Computed values

Task: estimate the PBEsol result for TiBaO2S [Pmm2, orthorhombic] (-1.6% (010) biaxial strain).
Answer: energy relative to the unstrained cell 5.716 meV/atom and mean in-plane stress, positive in tension -3.346 GPa

Q: What does PET-OMAD-S (machine-learned potential) give for Al2Cr3TiC2 [P3m1, trigonal] (applied [1-100]–[11-20] shear of +2.25%)?
A: The energy relative to the unstrained cell is 1.882 meV/atom and the shear stress is 2.396 GPa.

Task: estimate the PBE result for rock-salt SnSe [Fm-3m, cubic] (+1.6% equibiaxial strain in (001), other strain components zero).
Answer: energy relative to the unstrained cell 5.836 meV/atom and mean in-plane stress, positive in tension 1.917 GPa

Q: What does PET-OMat-S (machine-learned potential) give for cubic SrSi2 (-4.5% equibiaxial strain in (111), other strain components zero)?
A: The energy relative to the unstrained cell is 48.15 meV/atom and the mean in-plane stress, positive in tension is -8.022 GPa.

Task: estimate the rev-vdW-DF2 result for PdSeS [P2_1/c, monoclinic] (+1% equibiaxial strain in (001), other strain components zero).
Answer: energy relative to the unstrained cell 1.447 meV/atom and mean in-plane stress, positive in tension 1.263 GPa

Q: What does SevenNet-l3i5+D3(BJ) (machine-learned potential) give for ordered Si2.5Ge0.5N4 [Pm, monoclinic] (+1.5% (001) biaxial strain)?
A: The energy relative to the unstrained cell is 5.906 meV/atom and the mean in-plane stress, positive in tension is 5.811 GPa.

Task: estimate the CHGNet 0.3.0+D3(BJ) (machine-learned potential) result for Cd2AsCl [R3m, rhombohedral] (+2.4% (0001) biaxial strain) (remark: doubtful: it relaxed to a cell whose proportions differ from the given one's by over 8%).
Answer: energy relative to the unstrained cell 6.038 meV/atom and mean in-plane stress, positive in tension 1.532 GPa

Q: What does PBEsol give for YGe2NbO8 [I-4] (+2% uniaxial strain along [100])?
A: The energy relative to the unstrained cell is 3.284 meV/atom and the uniaxial stress, positive in tension is 5.274 GPa.

Task: estimate the MACE-MPA-0+D3(BJ) (machine-learned potential) result for CdTe (under uniaxial strain of -1% in the [111] direction).
Answer: energy relative to the unstrained cell 0.494 meV/atom and uniaxial stress, positive in tension -0.447 GPa

Q: What does GFN1-xTB (tight binding) give for GaP (-3% equibiaxial strain in (001), other strain components zero)?
A: The energy relative to the unstrained cell is 21.01 meV/atom and the mean in-plane stress, positive in tension is -5.313 GPa.

Task: estimate the CHGNet 0.3.0 (machine-learned potential) result for YO [F-43m, cubic] (+1% (110) biaxial strain).
Answer: energy relative to the unstrained cell 0.669 meV/atom and mean in-plane stress, positive in tension 0.653 GPa

Q: What does PET-OMat-S (machine-learned potential) give for NiPtFe6 [P4/mmm, tetragonal] (+2% (001) biaxial strain) (remark: doubtful: it relaxed to a cell whose proportions differ from the given one's by over 8%)?
A: The energy relative to the unstrained cell is 1.021 meV/atom and the mean in-plane stress, positive in tension is 0.506 GPa.

Q: What does MACE-MPA-0 (machine-learned potential) give for L12 Ni3Mn (ε = +2% along [111], all other strain components zero)?
A: The energy relative to the unstrained cell is 4.891 meV/atom and the uniaxial stress, positive in tension is 6.698 GPa.

Task: estimate the CHGNet 0.3.0 (machine-learned potential) result for Co6WTa [P4/mmm, tetragonal] (+1.6% (001) biaxial strain).
Answer: energy relative to the unstrained cell 2.977 meV/atom and mean in-plane stress, positive in tension 2.570 GPa

Q: What does PET-OMat-S (machine-learned potential) give for Pb4Zr2Sb2O13 [Imm2] (-1.2% uniaxial strain along [100])?
A: The energy relative to the unstrained cell is 1.181 meV/atom and the uniaxial stress, positive in tension is -2.131 GPa.

Q: What does SevenNet-l3i5 (machine-learned potential) give for Y2GeSiO7 [Cm] (-0.5% biaxial strain in the (010) plane)?
A: The energy relative to the unstrained cell is 0.443 meV/atom and the mean in-plane stress, positive in tension is -1.011 GPa.